First-principles data

Mn at the coincidence interface of Mo(110) with N-terminated wurtzite AlN(000-1), one solute atom per 0.84 nm², matched at 6:5 surface cells, rotated by 19.5°, AlN strained by 1.4% and -0.6%; r²SCAN (remark: not checked against measurements; an idealized interface, with no sites tried inside the AlN); segregation energy at the preferred site with respect to the substitutional position in bulk Mo (negative = exothermic) -0.65 eV
Ge at the coincidence interface of Mo(110) with β-Si3N4(0001), one solute atom per 1.05 nm², matched at 15:2 surface cells, rotated by 19.5°, Si3N4 strained by 3.6% and 1.5%; GGA-PBEsol (remark: not checked against measurements; an idealized interface, with no sites tried inside the Si3N4); segregation energy at the preferred site with respect to the substitutional position in bulk Mo (negative = exothermic) -0.82 eV
Pt at the Mo(110)/TiN(001) coincidence interface, area per solute 0.84 nm², supercell with 12:10 surface cells, rotation angle 26.2°, in-plane strains in TiN of -1.9% and -4.1%; RPBE (remark: not checked against measurements; an idealized interface, with no sites tried inside the TiN); segregation energy at the preferred site with respect to the substitutional position in bulk Mo (negative = exothermic) -1.14 eV
Sn at the Mo(110)/Ti(0001) coincidence interface, substitution at the most open Mo site, coverage one solute per 1.05 nm², 15:14 surface-cell coincidence, twist 0.4°, Ti strained 1.4%/-0.6%; r²SCAN (remark: not checked against measurements; an idealized interface, with no sites tried inside the Ti; the partner has distorted; a lower, rearranged form isn't counted); segregation energy relative to a substitutional site in bulk Mo (negative = favorable segregation) -0.61 eV
Pd solute atom in the [001]-tilt Σ5 (310) symmetric grain boundary of bcc Mo, solute on the Mo site 1.2 Å away from the interface plane, boundary area of 0.78 nm² per solute atom; r²SCAN (remark: this method missed its lab check); segregation energy relative to a substitutional site in bulk Mo (negative = favorable segregation) -0.81 eV
Ti at the coincidence interface between Mo(110) and bilayer graphene, solute coverage of one atom per 1.12 nm², surface unit cells matched 16:22, relative rotation 6.2°, -0.1% and -2.6% strain on graphene; r²SCAN+rVV10 (remark: not checked against measurements; an idealized interface, with no sites tried inside the graphene); segregation energy at the preferred site with respect to the substitutional position in bulk Mo (negative = exothermic) -0.60 eV
Ge at the coincidence interface of Mo(110) with O-terminated α-quartz SiO2(0001), substituting on the most open Mo site, one solute atom per 1.19 nm², matched at 17:6 surface cells, rotated by 4.7°, SiO2 strained by -0.9% and -4.3%; r²SCAN (remark: not checked against measurements; an idealized interface, with no sites tried inside the SiO2; the partner has distorted); segregation energy relative to a substitutional site in bulk Mo (negative = favorable segregation) -0.05 eV
Sb at the Mo(110)/bcc Ta(110) coincidence interface, solute coverage 1 atom per 0.63 nm², 9:8 coincidence cell, 19.5° rotation, Ta strained 1.1% and 1.1%; r²SCAN (remark: not checked against measurements; an idealized interface, with no sites tried inside the Ta; an atom of the conductor has entered the other material); segregation energy at the preferred site with respect to the substitutional position in bulk Mo (negative = exothermic) -0.35 eV